r2SCAN+rVV10 run on In4Se3S2 (P3m1, trigonal) finished: ΔE_f = -0.7 eV per atom
r2SCAN run on Pd15ReSe32 (P-1) finished: ΔE_f = -0.3 eV per atom
r2SCAN+rVV10 run on CaLa2Bi2 (P4/mbm, tetragonal) finished: ΔE_f = -1.1 eV per atom
r2SCAN+rVV10 run on Tl2Pb2Se3 (C2/m, monoclinic) finished: ΔE_f = -0.5 eV per atom
r2SCAN run on Zr2AuIn (P4/mmm) finished: ΔE_f = -0.5 eV per atom
r2SCAN+U run on BiTi7Si8O28 (C2) finished: ΔE_f = -3.0 eV per atom
r2SCAN run on Cu3TaTeSe2S (Cm, monoclinic) finished: ΔE_f = -0.6 eV per atom
r2SCAN run on Zr2ZnGa2 (P4/mbm, tetragonal) finished: ΔE_f = -0.6 eV per atom
r2SCAN run on LaGa6 (P4/nbm, tetragonal) finished: ΔE_f = -0.4 eV per atom
r2SCAN+rVV10 run on BiS2 (C2/m, monoclinic) finished: ΔE_f = -0.4 eV per atom
r2SCAN run on Li3LaPd2 (C2/m, monoclinic) finished: ΔE_f = -0.5 eV per atom
r2SCAN run on Li3VO4 (Pmn21) finished: ΔE_f = -2.6 eV per atom